First-principles data

| crystal | symmetry | theory | result |
|---|---|---|---|
| RhRuO4 | I41md | DFT-r2SCAN | ρλ product along the least favorable axis 32.7 ×10⁻¹⁶ Ω m² |
| WNi4Ru | Cmmm | DFT-r2SCAN | ⟨V_Bader⟩(W) 13.0 Å^3; ⟨V_Bader⟩(Ni) 10.9 Å^3; ⟨V_Bader⟩(Ru) 14.1 Å^3 |
| Sc3Au5 | P4/mmm | DFT-r2SCAN | ε_2 at 3 eV excluding the intraband (Drude) term 11; ε_2 at 5 eV excluding the intraband (Drude) term 11 |
| NaAtO2F2 | Cmcm | DFT-HSE06 | calculated lowest direct bandgap 5.51 eV; calculated band gap in the presence of spin-orbit coupling 4.61 eV; calculated smallest direct gap including spin–orbit coupling (SOC) 4.84 eV |
| NaTlCaCl4 | Imma | r2SCAN+rVV10 shifted to the HSE06 gap | refractive index in the long-wavelength limit 1.75; electronic dielectric constant 3.05; refractive index at 589 nm 1.78; long-wavelength birefringence 0.017; birefringence at 589 nm 0.020; ν_d 30 |
| Rb3HgMn2Cl9 | P-3m1 | r2SCAN+U+rVV10 | in-plane (ab) hole effective mass 3.0 m₀; m*_h,∥c 4.5 m₀ |
| K2La(NO3)5·2H2O | Fdd2 | DFT-r2SCAN | ΔE_f -1.08 eV/atom |
| Sc2MgPt3 | P4/mmm | DFT-r2SCAN | atomic volume 17.0 Å^3/atom |
| V2Fe3Ge2 | R3m | GW (G0W0@r2SCAN) | Z_VBM 0.69; quasiparticle renormalization factor Z at the CBM 0.69 |
| Na3Tm2SbTe6 | C2/m | r2SCAN+rVV10 | d_NN(Tm–Te) 3.04 Å; d_NN(Sb–Te) 3.06 Å; d_NN(Na–Te) 3.19 Å |
| Cd4TeSe3 | Pmm2 | r2SCAN+rVV10 | bulk modulus B 51 GPa |
| C11H8Cl4N3ORe | P-1 | r2SCAN+rVV10 | average Re Bader charge 2.27 e; average C Bader charge 0.18 e; average O Bader charge -0.73 e; average N Bader charge -0.86 e; average H Bader charge 0.11 e; average Cl Bader charge -0.45 e |
| CaCu3Ga2Nb2O12 | Pn-3 | DFT-HSE06 | highest Cu on-site moment magnitude within atom-centered spheres 0.74 μ_B |
| FeV5O12 | P1 | r2SCAN+U | valence-band effective DOS at 300 K 5.6e+19 per cm³; spacing between the uppermost valence band and the next one of like spin 0.21 eV; magnitude of the VBM offset between spin channels 0.86 eV |
| RbCuICl6 | C2 | DFT-HSE06 | calculated E_gap 2.75 eV |
| RuCu3Zn4 | P4/mmm | DFT-r2SCAN | d_NN(Cu–Zn) 2.54 Å; d_NN(Ru–Zn) 2.58 Å |
| KNaZnTe2 | C2/c | r2SCAN+rVV10 | energy above the convex hull 50 meV per atom; cohesive energy 2.65 eV/atom; mass density 3.81 g/cc; E_form (SOC) -0.897 eV/atom |
| NaSrAlF6 | Pna2_1 | r2SCAN shifted to the HSE06 gap | threshold energy for direct absorption of 1 per micrometer 9.90 eV; calculated offset of the absorption onset above the band gap 0.33 eV; threshold energy for direct absorption of 10 per micrometer 10.38 eV; linear absorption coefficient (direct transitions, 589 nm) 0.00 per μm; limiting efficiency of a 0.5-micrometre-thick solar cell based on the direct absorption spectrum 0.0 % |
| Rb3NdAc2O6 | C2/m | DFT-r2SCAN | atomic volume 20.5 Å^3/atom |
| SrPt3P | Cmcm | DFT-r2SCAN | CIE 1976 lightness 77; CIELAB red-green coordinate a* -1; CIE 1976 b* coordinate 1; C*_ab 2 |
| MgCu6Zn6 | Immm | DFT-r2SCAN | ΔE_f -0.10 eV/atom |
| Sc3Cu4Ge2Si2 | Immm | DFT-r2SCAN | average Sc Bader charge 1.57 e; average Cu Bader charge -0.32 e; average Ge Bader charge -0.70 e; average Si Bader charge -1.01 e |
| Mn2O3 | P-1 | r2SCAN+U | net magnetization 0.00 Bohr magnetons per atom |
| NaCeIrH6 | F-43m | DFT-r2SCAN | 450 nm reflectance 11 %; 550 nm reflectance 15 %; 633 nm reflectance 23 %; 650 nm reflectance 23 % |